Computed values

Crystal; Space group; Case; Method; net spin moment [Bohr magnetons per atom]
(100)-oriented CeNi2Si2 surface; No. 139; 6.0 Å film; PBEsol; 0.10
(001)-oriented PtNi2 surface; No. 141; 22.0 Å film; PBEsol; 0.58